Simulation summary

formula, symmetry, case, theory, volume [Å³ per atom]
BaGa2Te4, Cccm, -, DFT-HSE06, 36.0
BaCaAs12, Pm, -, PET-OMat-S (machine-learned potential), 25.4
ZnGa2SnN4, "Pmm2, orthorhombic", -, DFT-r2SCAN, 12.4
V2Al, Cmcm, at 9 GPa, HISS, 12.9
ZnLa2, "P4/mmm, tetragonal", -, AM05, 28.4
Mg2SSe, "P-4m2, tetragonal", -, DFT (LDA), 23.6
Li2HfCl6, "R-3, rhombohedral", -1% uniaxial strain parallel to [11-20], r2SCAN+rVV10, 22.0
Nb3CoAl3Ge2, "P-62m, hexagonal", -, SG4, 14.9